A (1 0 0)-oriented surface of Cd1 Ge1 Sr1 Te4 (P-42m, no. 111) (t_film = 12.6 Å) was studied in PBE, where its E_surf equals 0.13 J/m2.
Within PBEsol, In incorporated on the Ge sublattice (site 1 of 2) in Ge2 Nb1 O8 Y1 (I-4, no. 82) (1 of 4 replaced) is found to have a maximum local spin moment of 0.120 μ_B.
Within MS2, a (10-10)-oriented film of Bi1 In2 Te3 (~8 Å slab cut parallel to the {211} planes of the cubic parent structure) is found to have a calculated electronic band gap of 0.00 eV.
Within PET-MAD-S 1.6+D3(BJ) (machine-learned potential), In incorporated on the W sublattice in Mo1 S4 W1 (P-6m2, no. 187) (1 of 4 replaced) is found to have a substitution energy of 4.20 eV.
A (0 1 0)-oriented surface of Ge1 Si4 Sn1 (Imm2, no. 44) (hydrogen-terminated film, 18.0 Å thick) was studied in WC, where its calculated electronic band gap equals 0.32 eV.
Within PBE, a (1 1 0)-oriented surface of zinc-blende CdS (F-43m, no. 216) (t_film = 12.5 Å) is found to have an E_surf of 0.35 J/m2.
N2 Ti1 Zr1 (P4/mmm, no. 123) was studied in PBEsol, where its lattice parameter a equals 3.121 Å and its c lattice constant equals 4.396 Å.
A (11-20)-oriented surface of S1 Se1 Zn2 (P3m1, no. 156) (t_film = 3.9 Å) was studied in PET-OMAD-S (machine-learned potential), where its E_surf equals 0.34 J/m2.
Within PBE+D3(BJ), Sb incorporated on the Te sublattice in Hf1 S1 Te1 (P3m1, no. 156) (1 of 9 replaced) is found to have a substitution energy of 1.24 eV.
Within PBE+rVV10L, a (1 0 1)-oriented surface of B1 Ni2 (I4/mcm, no. 140) (t_film = 4.9 Å) (remark: doubtful) is found to have a density of states within about 0.2 eV of the Fermi energy of 0.549 states/eV per atom.
C1 Li1 (Immm, no. 71) was studied in HSE06@PBE, where its calculated largest energy gap near the Fermi level equals 4.634 eV and its calculated gap between the highest occupied and lowest unoccupied levels equals 4.634 eV.
Within PBEsol, C2 Hf1 Si1 (R3m, no. 160) (remark: doubtful: the cell is unstable against strain in DFT) is found to have a C11 of 295.0 GPa, a C12 of 97.26 GPa, a C13 of 99.33 GPa, a C33 of 373.9 GPa and a C44 of -10.82 GPa.
A neutral vacant Hf site in C3 Hf2 Sc1 (P-3m1, no. 164) (periodic cell with 24 atoms) was studied in PBEsol, where its density of states within about 0.4 eV of the Fermi energy equals 0.458 states/eV per atom.
Within rev-vdW-DF2, the (110) surface of ScAlN2 (P4/mmm) (4.3 Å film) (remark: doubtful: it includes the strain energy of another functional's geometry) is found to have an E_surf of 1.36 J/m2.
Within PBEsol, WGeSi (I4mm) is found to have an enthalpy of formation of -0.22 eV per atom.
Within PBE, Ga incorporated on the Si sublattice in Mg1 O3 Si1 (R32, no. 155) (1 of 8 replaced) is found to have a lattice parameter a of 4.927 Å, a c lattice constant of 13.02 Å, a ⟨d_NN⟩ (dopant site, 6-fold coordination) of 2.011 Å and a relative change in mean atomic volume of 2.204 %.
Within MEAM (force field), Al3 Mg5 (Amm2, no. 38) is found to have a transverse wave speed c_T in a polycrystalline solid of 3.171 km/s and a Debye temperature from elastic constants of 384.6 K.
The (010) surface of TiNiGe2 (Pmn21) (11.5 Å film) was studied in PBEsol, where its E_surf equals 1.31 J/m2.
Within PET-OMat-S (machine-learned potential), a neutral Sb vacancy in Au5Sb (R32) (24-atom cell, Au-rich) is found to have an energy of formation of 0.62 eV.
Within PBEsol, As substituting for Ge in Ni4GeSi3 (R3) (1 in 4) is found to have a lattice parameter a of 6.352 Å, a c lattice constant of 7.963 Å, a ⟨d_NN⟩ (dopant site, 7-fold coordination) of 2.485 Å and a relative change in mean atomic volume of 0.572 %.
A sheet of Bi2Te2Se (R-3m) (2 layers) was studied in LDA, where its cleavage energy equals 0.29 J/m2.
Within GFN1-xTB (tight binding), Bi3Te2Se (P3m1) is found to have a bulk modulus B of 73 GPa.
Within r2SCAN+D3(BJ), N incorporated on the O sublattice in montroydite (HgO) (1 of 16 replaced) is found to have a lattice parameter a of 6.646 Å, a b lattice parameter of 5.518 Å, a c lattice constant of 3.559 Å, a ⟨d_NN⟩ (dopant site, 2-fold coordination) of 2.042 Å and a relative change in mean atomic volume of 0.397 %.
Within PW91, SnGeSi (P-3m1) is found to have a density of states within about 0.4 eV of the Fermi energy of 0.083 states/eV per atom.
LiInTe2 (P3m1) was studied in r2SCAN, where its electron band mass equals 0.11 mₑ.
Within PBE, a neutral Ge-on-Mg antisite in MgCdGe2As4 (I-4) (32-atom cell) is found to have an average nearest-neighbor outward relaxation at the defect site of -0.059 Å and a maximum host-atom displacement of 0.073 Å.
Within PBEsol, the (11-20) surface of MgHg2S2Se (P3m1) (8.4 Å film) is found to have an E_vac − E_CBM of 4.55 eV.
As2 Ga1 In4 Sb3 (Cm, no. 8) was studied in optB88-vdW, where its calculated gap between the highest occupied and lowest unoccupied levels equals 0.000 eV.
Within PBE, WMoTe4 (Pm) (remark: doubtful: the k-mesh, or the interpolation on it, may be too coarse) is found to have a density of states within about 0.4 eV of the Fermi energy of 0.331 states/eV per atom.
Within LDA, a (0 1 0)-oriented surface of C3 Nb1 Ta2 (Immm, no. 71) (t_film = 6.7 Å) (remark: doubtful: the k-mesh, or the interpolation on it, may be too coarse) is found to have a density of states within about 0.2 eV of the Fermi energy of 0.368 states/eV per atom.
Within LDA, a sheet of CdCl2 (P-4m2) (2 layers) is found to have an E_vac − E_CBM of 4.99 eV.
A (1 1 0)-oriented surface of Fe1 Ni1 P4 (P2/m, no. 10) (t_film = 7.5 Å) was studied in r2SCAN (remark: doubtful), where its density of states within about 0.2 eV of the Fermi energy equals 0.352 states/eV per atom.